Task: estimate the transition-state theory on r²SCAN+rVV10 result for the reaction Mo(CO)6 → Mo(CO)5* + CO at a full inhibitor layer of octylphosphonic acid (bound by OctPO3H2 + OH* → PC8H18O3* + H2O; 4.1 per nm²), less one molecule per cell, on amorphous SiO₂ with 4.1 OH/nm² (1.45 nm² slab cell, gas phase at 10 Pa) (remark: not checked against measurements; an unconfirmed saddle; one patch of a glass that a learned potential made; the reference layer relaxed to a lower form; the slab has a lower form; with estimated vibrations).
Answer: base-10 logarithm of the Arrhenius A factor for reaction from the adsorbed precursor state in s⁻¹ at 250 °C 12.1 and lg(k/s⁻¹) for the reaction starting from the adsorbed state, 250 °C -6.4

Q: What does transition-state theory on optB88-vdW//r²SCAN+rVV10 give for dichlorobis(cyclopentadienyl)hafnium adsorbed on a full inhibitor layer of butanethiol (bound by BuSH → C4H9S* + ½ H2; 6.1 per nm²) on clean tungsten (110) surface (1.48 nm² slab cell, gas phase at 10 Pa) (remark: not checked against measurements; with estimated vibrations)?
A: The log10 θ_mol,eq (fractional, non-reactive) at 250 °C is -9.7.

Task: estimate the HSE06-D3(BJ)//r²SCAN+rVV10 result for the reaction O-H* + Ru(EtCp)2 → O-Ru(EtCp)* + EtCpH (Ru(EtCp)2 = bis(ethylcyclopentadienyl)ruthenium) at a full inhibitor layer of (dimethylamino)trimethylsilane (bound by SiMe3(NMe2) + H* → SiC3H9* + C2H7N; 3.1 per nm²) on hydroxylated (-111) surface of monoclinic HfO₂ with terminal and bridging OH coverages of 2.3 and 2.3 nm⁻², respectively (1.31 nm² supercell) (remark: not checked against measurements; crowded by its periodic images; from a constrained structure, not a true saddle).
Answer: energy barrier with respect to the adsorbed state 6.51 eV

Q: What does transition-state theory on r²SCAN+rVV10 give for the reaction O-H* + Hf(MeCp)2Me(OMe) → O-Hf(MeCp)2(OMe)* + CH4 (Hf(MeCp)2Me(OMe) = methoxo(methyl)bis(methylcyclopentadienyl)hafnium) on H/O/TiN(111) with a full O layer on the next-layer N sites and an H:O ratio of 1:3, H sitting on O (1.62 nm² slab cell, gas phase at 10 Pa) (remark: not checked against measurements)?
A: The Arrhenius activation energy of the gaseous product's desorption step, 250 °C is 0.13 eV, the log₁₀ of the Arrhenius prefactor for desorption of the gaseous reaction product, in s⁻¹, at 250 °C is 13.0 and the lg(k_des/s⁻¹) for gaseous product desorption, T = 250 °C is 11.8.

Q: What does transition-state theory on rev-vdW-DF2//r²SCAN+rVV10 give for MoCl5 adsorbed on a full inhibitor layer of benzoic acid (bound by PhCOOH + OH* → C7H5O2* + H2O; 4.5 per nm²), less one molecule per cell, on amorphous Al₂O₃ with 7.2 OH/nm² (1.11 nm² supercell) (remark: not checked against measurements; one patch of a glass that a learned potential made; the slab has a lower form; with estimated vibrations)?
A: The molecular desorption activation energy from the local Arrhenius slope at 400 °C is 0.55 eV, the decadic logarithm of the molecular desorption rate constant in s⁻¹ at 250 °C is 11.2, the decadic logarithm of the molecular desorption rate constant in s⁻¹ at 400 °C is 12.4 and the decadic logarithm of the molecular desorption rate constant in s⁻¹ at 550 °C is 13.2.

Q: What does rev-vdW-DF2//r²SCAN+rVV10 give for the reaction Mn(EtCp)2 → Mn(EtCp)* + EtCp* (Mn(EtCp)2 = bis(ethylcyclopentadienyl)manganese) on clean ruthenium (0001) surface (1.01 nm² supercell) (remark: r2SCAN+rVV10 missed its lab check on barriers; crowded by its periodic images; from a constrained structure, not a true saddle; the adsorbed molecule has a nearly broken bond)?
A: The energy barrier with respect to the adsorbed state is 0.56 eV.

Task: estimate the transition-state theory on optB88-vdW//r²SCAN+rVV10 result for the reaction Ru(PhEt)(Et-chd) → C16H21Ru* + H* (by C-H scission; Ru(PhEt)(Et-chd) = (1-ethyl-1,4-cyclohexadiene)(ethylbenzene)ruthenium) on clean copper (111) surface (1.48 nm² slab cell, gas phase at 10 Pa) (remark: r2SCAN+rVV10 missed its lab check on sticking probabilities; a lower path may exist; with estimated vibrations).
Answer: lg(k/s⁻¹) for the reaction starting from the adsorbed state, 250 °C 0.2

Q: What does transition-state theory on rev-vdW-DF2//r²SCAN+rVV10 give for tetrakis(dimethylamido)hafnium adsorbed on a full inhibitor layer of (3-aminopropyl)triethoxysilane (bound by APTES → SiC9H22NO3* + H*; 1.7 per nm²) on a-Si₃N₄ with 4.3 NH₂/nm² and 4.3 NH/nm² (1.16 nm² slab cell, gas phase at 10 Pa) (remark: not checked against measurements; one patch of a glass that a learned potential made; the reference layer relaxed to a lower form; the slab has a lower form; with estimated vibrations)?
A: The log10 θ_mol,eq (fractional, non-reactive) at 250 °C is -13.5.